When N substituting for O (site 2 of 3) in Ta2O5 (Pmmn) (10% N) is calculated with r²SCANh (remark: doubtful: the run may have ended in a false, metastable or unconverged electronic or spin state), the calculated ε(lowest unoccupied) − ε(highest occupied) is 0.000 eV, the total magnetization of the cell is 1 Bohr magnetons and the highest spin moment of any atom is 0.623 Bohr magnetons.
When CaAgAs (P31m, trigonal) is calculated with r2SCAN, the calculated ε(lowest unoccupied) − ε(highest occupied) is 0.105 eV.
We ran PBEsol on Zn substituting for Ag (9-fold site) in Ag5O6I (R-3c) (1 in 10) and found that its calculated ε(lowest unoccupied) − ε(highest occupied) is 0.000 eV.
We ran PBE0 on a neutral Zn vacancy defect (site 2 of 2) in zinc telluride (P6₃mc, hexagonal) (periodic cell with 32 atoms) and found that its calculated ε(lowest unoccupied) − ε(highest occupied) is 0.000 eV.
When a Se atom occupying a P lattice site (site 1 of 2) in niobium monophosphide (Imm2, orthorhombic) (+0.75% biaxial strain in the (100) plane, 1/18 doping) is calculated with LDA, the calculated ε(lowest unoccupied) − ε(highest occupied) is 0.000 eV.
We ran PBE+D3(BJ) on a Sn atom occupying a Bi lattice site (site 6 of 6) in ordered BiTe₀.₅Se₀.₅ (P3m1, trigonal) (5.56% Sn-doped) and found that its calculated ε(lowest unoccupied) − ε(highest occupied) is 0.000 eV.
When an I atom occupying a Te lattice site in PbSnSeTe (R3m, rhombohedral) (1 in every 7 substituted) is calculated with PBE, the calculated ε(lowest unoccupied) − ε(highest occupied) is 0.000 eV.
We ran HSE06 on a N atom occupying an O lattice site in ceric oxide (I4/mmm, tetragonal) (+1.6% biaxial strain in the (001) plane, 1/16 doping) and found that its calculated ε(lowest unoccupied) − ε(highest occupied) is 1.903 eV, its total magnetization of the cell is 1 Bohr magnetons and its highest spin moment of any atom is 0.541 Bohr magnetons.
We ran HSE06 on PbSi₃O₈ (C2, monoclinic) and found that its calculated ε(lowest unoccupied) − ε(highest occupied) is 3.686 eV.
When BiSb₃SeTe₅ (Cm, monoclinic) is calculated with LDA, the calculated ε(lowest unoccupied) − ε(highest occupied) is 0.038 eV.
We ran LDA on a sheet of TiSTe and found that its calculated ε(lowest unoccupied) − ε(highest occupied) is 0.000 eV.
We ran rev-vdW-DF2 on HgZnSSe (R3m) and found that its calculated ε(lowest unoccupied) − ε(highest occupied) is 0.162 eV.